First-principles data

DFT (LDA) run on intermetallic IrCu4Ag [P3m1, #156], [11-20] axis strained uniaxially by +1% finished: atomic volume = 12.5 A^3/atom
DFT (LDA) run on ZnPo (zinc polonide) [Fm-3m, #225] finished: DOS within ~0.2 eV of E_F = 0.588 states/eV per atom, average v_F = 7.443 10⁵ m/s, modulus of rigidity (Hill average) = 22.35 GPa, aggregate Young's modulus Y (VRH) = 59.85 GPa, Poisson's ratio ν_H in the Hill approximation = 0.339, v_L (polycrystal) = 3.138 km/s
DFT-PBEsol run on GaSrSiH [P3m1, #156], ε_biax = +2.4% in the (10-10) plane, all other strains zero (remark: without LO-TO splitting) finished: highest phonon wavenumber at q = 0 (without LO–TO splitting) = 1091 cm⁻¹
DFT-HSE06 run on Pt4Ag3Sn [I4/mmm], +2.4% biaxial strain in the (110) plane, other dimensions held finished: calculated band gap = 0.00 eV